Calculated properties

When NbOI2-structured monolayer NbOCl2 (+2% in-plane biaxial strain, coherent polarization reversal, lattice parameters held fixed) is calculated with HSE06 on r²SCAN+rVV10 geometries (remark: not checked against measurements; not at this method's own saddle), the switching barrier is 120.86 meV per 8-atom cell.
We ran r²SCAN+rVV10 on monolayer NbOI2 in the NbOI2-type structure (+2% in-plane biaxial strain, coherent polarization reversal, lattice parameters held fixed) (remark: not checked against measurements) and found that its switching barrier is 68.73 meV per 8-atom cell.